Ag3AuLa2 [Pmm2, orthorhombic], at 1 gigapascals / r²SCAN / V/N 24.2 A^3/atom